DFT results

MgCd2Sn (P4/mmm, #123)
functional: PBEsol
lowest optical phonon at the zone centre (negative if imaginary): 62.30 cm⁻¹

hexagonal Sb2Te, +1% equibiaxial strain in (0001)
functional: r2SCAN+D3(BJ)
lowest optical phonon at the zone centre (negative if imaginary): 24.60 cm⁻¹